DFT results

crystal; symmetry; theory; (ρλ)_max (worst transport axis) [×10⁻¹⁶ Ω m²]
PdSe2; Pnnm; DFT (r2SCAN); 17.0